Formula; Space group; Functional; Result
BiMn(BO3)2; P-1; r2SCAN+U; "n(Bi 6s) per atom summed over filled states 1.9; band center ε_6s − E_VBM of occupied Bi states -8.92 eV; n(Bi 6p) per atom summed over filled states 1.2; band center ε_6p − E_VBM of occupied Bi states -4.98 eV; n(Mn 3d) per atom summed over filled states 4.9; band center ε_3d − E_VBM of occupied Mn states -3.99 eV"
Na(O2)4; R-3m; DFT (r2SCAN); "n(O 2p) per atom summed over filled states 3.9; O 2p-band center vs. EF (occupied states) -6.42 eV"
Bi2ZnO4; C2/m; r2SCAN+rVV10; "n(Bi 6s) per atom summed over filled states 1.7; band center ε_6s − E_VBM of occupied Bi states -8.73 eV; n(Bi 6p) per atom summed over filled states 1.4; band center ε_6p − E_VBM of occupied Bi states -3.81 eV; n(Zn 3d) per atom summed over filled states 9.9; band center ε_3d − E_VBM of occupied Zn states -5.09 eV"
SrAg7Al5; Imm2; DFT (r2SCAN); "n(Ag 4d) per atom summed over filled states 9.8; Ag 4d-band center vs. EF (occupied states) -5.42 eV; n(Al 3p) per atom summed over filled states 2.7; Al 3p-band center vs. EF (occupied states) -3.57 eV"
MgIrBi; F-43m; DFT (r2SCAN); "n(Ir 5d) per atom summed over filled states 8.5; Ir 5d-band center vs. EF (occupied states) -2.23 eV; n(Bi 6s) per atom summed over filled states 1.8; Bi 6s-band center vs. EF (occupied states) -11.38 eV; n(Bi 6p) per atom summed over filled states 3.5; Bi 6p-band center vs. EF (occupied states) -3.71 eV"
RuRh5; P4/mmm; DFT (r2SCAN); "n(Ru 4d) per atom summed over filled states 7.1; Ru 4d-band center vs. EF (occupied states) -3.21 eV; n(Rh 4d) per atom summed over filled states 8.1; Rh 4d-band center vs. EF (occupied states) -3.17 eV"
LaCdTl; P63/mmc; DFT (r2SCAN); "n(Tl 6s) per atom summed over filled states 1.4; Tl 6s-band center vs. EF (occupied states) -6.81 eV; n(Tl 6p) per atom summed over filled states 2.7; Tl 6p-band center vs. EF (occupied states) -1.70 eV"
Ti6SnSb; Pm-3; DFT (r2SCAN); "n(Sb 5s) per atom summed over filled states 1.5; Sb 5s-band center vs. EF (occupied states) -10.70 eV; n(Sb 5p) per atom summed over filled states 3.8; Sb 5p-band center vs. EF (occupied states) -4.10 eV"
MoPt3Si4; Pnma; DFT (r2SCAN); "n(Mo 4d) per atom summed over filled states 5.6; Mo 4d-band center vs. EF (occupied states) -3.10 eV; n(Pt 5d) per atom summed over filled states 8.9; Pt 5d-band center vs. EF (occupied states) -4.89 eV; n(Si 3p) per atom summed over filled states 2.7; Si 3p-band center vs. EF (occupied states) -4.87 eV"
La2Y3N4; C2/m; DFT (r2SCAN); "n(N 2p) per atom summed over filled states 4.1; N 2p-band center vs. EF (occupied states) -3.17 eV"
Ac2GaSi; P21/m; DFT (r2SCAN); "n(Ga 4p) per atom summed over filled states 2.2; Ga 4p-band center vs. EF (occupied states) -2.40 eV; n(Si 3p) per atom summed over filled states 2.8; Si 3p-band center vs. EF (occupied states) -2.32 eV"
K2ZnGeTe4; I-42m; r2SCAN+rVV10; "n(Ge 4p) per atom summed over filled states 2.5; n(Te 5s) per atom summed over filled states 1.8; band center ε_5s − E_VBM of occupied Te states -10.37 eV; n(Te 5p) per atom summed over filled states 4.7; band center ε_5p − E_VBM of occupied Te states -1.74 eV"
plutonium ditelluride; P4/nmm; r2SCAN+rVV10; "n(Pu 6d) per atom summed over filled states 2.2; n(Pu 5f) per atom summed over filled states 5.4; Pu 5f-band center vs. EF (occupied states) -1.21 eV; n(Te 5s) per atom summed over filled states 1.7; Te 5s-band center vs. EF (occupied states) -11.46 eV; n(Te 5p) per atom summed over filled states 4.2"
Li2AgAl2; R-3m; DFT (r2SCAN); "n(Ag 4d) per atom summed over filled states 9.7; Ag 4d-band center vs. EF (occupied states) -6.06 eV; n(Al 3p) per atom summed over filled states 2.7; Al 3p-band center vs. EF (occupied states) -3.07 eV"
C12H8CoN4O2; P21/c; r2SCAN+rVV10; "n(Co 3d) per atom summed over filled states 7.3; band center ε_3d − E_VBM of occupied Co states -1.84 eV; n(C 2p) per atom summed over filled states 2.4; band center ε_2p − E_VBM of occupied C states -6.01 eV; n(O 2p) per atom summed over filled states 4.7; band center ε_2p − E_VBM of occupied O states -4.68 eV"
Nb6MnAl2; P-62m; DFT (r2SCAN); "n(Nb 4d) per atom summed over filled states 4.2; Nb 4d-band center vs. EF (occupied states) -1.86 eV; n(Mn 3d) per atom summed over filled states 5.8; Mn 3d-band center vs. EF (occupied states) -2.03 eV; n(Al 3p) per atom summed over filled states 2.2; Al 3p-band center vs. EF (occupied states) -2.37 eV"
LaPdSb; P63mc; r2SCAN+rVV10; "n(Sb 5s) per atom summed over filled states 1.5; Sb 5s-band center vs. EF (occupied states) -10.15 eV; n(Sb 5p) per atom summed over filled states 3.7; Sb 5p-band center vs. EF (occupied states) -3.22 eV"
ZnMnSnSe4; Imma; DFT (r2SCAN); "n(Sn 5p) per atom summed over filled states 2.0; n(Se 4p) per atom summed over filled states 4.8; Se 4p-band center vs. EF (occupied states) -3.20 eV"
BiFeO3; R3m; r2SCAN+U; "n(Bi 6s) per atom summed over filled states 1.7; band center ε_6s − E_VBM of occupied Bi states -8.40 eV; n(Bi 6p) per atom summed over filled states 1.4; band center ε_6p − E_VBM of occupied Bi states -3.24 eV; n(Fe 3d) per atom summed over filled states 5.7; band center ε_3d − E_VBM of occupied Fe states -5.31 eV"
ScMg2Pt; Cmcm; DFT (r2SCAN); "n(Sc 3d) per atom summed over filled states 1.9; Sc 3d-band center vs. EF (occupied states) -1.92 eV; n(Pt 5d) per atom summed over filled states 9.3; Pt 5d-band center vs. EF (occupied states) -3.74 eV"
LiSmSn2; Cmcm; DFT (r2SCAN); "n(Sm 5d) per atom summed over filled states 2.2; Sm 5d-band center vs. EF (occupied states) -2.27 eV; n(Sn 5s) per atom summed over filled states 1.4; Sn 5s-band center vs. EF (occupied states) -7.93 eV; n(Sn 5p) per atom summed over filled states 3.0; Sn 5p-band center vs. EF (occupied states) -2.92 eV"
AsPO5; C2/c; DFT (r2SCAN); "n(As 4s) per atom summed over filled states 0.6; band center ε_4s − E_VBM of occupied As states -10.79 eV; n(As 4p) per atom summed over filled states 1.2; band center ε_4p − E_VBM of occupied As states -6.98 eV; n(P 3p) per atom summed over filled states 1.1; band center ε_3p − E_VBM of occupied P states -5.64 eV"
Ru6SiP3; P21/m; DFT (r2SCAN); "n(Ru 4d) per atom summed over filled states 7.4; Ru 4d-band center vs. EF (occupied states) -2.80 eV; n(Si 3p) per atom summed over filled states 2.6; Si 3p-band center vs. EF (occupied states) -4.42 eV; n(P 3p) per atom summed over filled states 3.2; P 3p-band center vs. EF (occupied states) -5.49 eV"
BaIr2GaB; I4mm; DFT (r2SCAN); "n(Ba 5p) per atom summed over filled states 5.9; Ba 5p-band center vs. EF (occupied states) -13.62 eV; n(Ir 5d) per atom summed over filled states 8.0; Ir 5d-band center vs. EF (occupied states) -2.99 eV; n(Ga 4s) per atom summed over filled states 1.4; Ga 4s-band center vs. EF (occupied states) -6.28 eV"